DFT results

- Sn3Si4C3 (R3m), +3% biaxial strain in the (0001) plane: r2SCAN average in-plane normal stress (+ tensile, − compressive) 5.287 GPa